DFT results

At the DFT-PBE level, LaZnGe [P6_3/mmc] shows a ΔHf of -0.7 eV atom⁻¹.

At the DFT-r2SCAN level, GdBiO3 [P3m1] shows a ΔHf of -2.4 eV atom⁻¹.

When BeCO3 (phase not stated) is measured, the formation enthalpy is -245 kcal/mol (298.15 K). At the r²SCAN0 level, BeCO3 [C222_1] shows a ΔHf of -2.0 eV atom⁻¹.

According to DFT-r2SCAN, NaCdF3 [R3c] has a ΔHf of -2.7 eV atom⁻¹.

According to r²SCAN+rVV10, dolomite-type BaTi(BO3)2 has a ΔHf of -3.1 eV atom⁻¹.

At the DFT-r2SCAN level, WPt2Zn [P4/mmm] shows a ΔHf of -0.4 eV atom⁻¹.

According to r²SCAN+rVV10, BaAuBi [F-43m] has a ΔHf of -0.8 eV atom⁻¹.

According to DFT-HSE06, Ba2PtO2 [I4/m] has a ΔHf of -1.6 eV atom⁻¹.